Calculated properties

crystal; system; method; remark; net Rh growth per cycle (200 °C) [atoms/nm²]
thermal ALD of Rh on Rh(211) from Rh(hfac)(CO)2, then NH3; doses: 10 Pa for 2 s then 100 Pa for 10 s, with 5 s purges, hfac: hexafluoroacetylacetonate; a mean-field microkinetic model on RPBE//rev-vdW-DF2 (worse than guessing on published processes); "this model missed its lab check; every site acts as a step edge in the model; the precursor already loosens a ligand as it lands; the model has no sink for the precursor's carbon, so any that stays limits growth; self-limited growth, with solid C favoured"; 0.23